DFT results

a Si dangling bond (backed by three O) with added F near the interface of SiO2 on Si(111), 4.8 Å into the amorphous SiO2 from interface 2 by HISS (remark: one site in one model; shallow levels aren't counted; a lower structure may be missing) → stable charge across the gap of Si 0.00 e
S-decorated V_O near the interface of HfO2/SiO2/Si(001), 0.1 Å inside the amorphous SiO2 layer from interface 1, the top (001) Si face by HSE (remark: one site in one model; shallow levels aren't counted; includes a wider rearrangement of the stack) → stable charge across the gap of Si 0.00 e